When the reaction Ti(CH3CH(CH3)O)2* + H* → Ti(CH3CH(CH3)O)* + CH3CH(CH3)OH* on Si/Ti-terminated C54-TiSi2(131) (axes a < b < c) is calculated with r2SCAN+rVV10//rev-vdW-DF2 (remark: the same calculation in rev-vdW-DF2 missed its lab check; no saddle was found on the path), the energy of the proposed path's top above the separately adsorbed reactants is 2.16 eV.
When the reaction PtF₆* + Al* → PtF₅* + AlF* on the Pt(111) surface is calculated with rev-vdW-DF2 (remark: this method missed its lab check; a lower minimum lies just before the saddle; no saddle was found on the path; the top lies below the separated reactants or products), the energy of the proposed path's top above the separately adsorbed reactants is -0.28 eV.
We ran rev-vdW-DF2 on the reaction HfCpCl3* + Si* → HfCpCl2* + SiCl* on Si-terminated HfSi(210) (axes b < c < a) (remark: this method missed its lab check; no saddle, and the path may rise further) and found that its energy of the proposed path's top above the separately adsorbed reactants is 0.81 eV.
We ran RPBE//rev-vdW-DF2 on the reaction Mo(CH2CHCH2)Cp(CO)2* + O* → Mo(CH2CHCH2)Cp(CO)* + CO2* on Mo(110) precovered with 9.1 O per nm² (1.75 nm² cell) (remark: the barrier may be too high, as the path starts above the reactants' lowest state; a lower path, on which other bonds change too, may exist; no saddle, and the path may rise further) and found that its energy of the proposed path's top above the separately adsorbed reactants is 1.68 eV.
We ran r2SCAN+rVV10//rev-vdW-DF2 on the reaction RuCl2(CO)3* + Al* → RuCl(CO)3* + AlCl* on Al-terminated RuAl(100) precovered with 14.9 Al per nm² (1.61 nm² cell) (remark: the same calculation in rev-vdW-DF2 missed its lab check on clean surfaces' barriers; the surface itself rearranges; it may split as it lands; the layer is metastable; no saddle was found on the path) and found that its energy of the proposed path's top above the separately adsorbed reactants is 0.36 eV.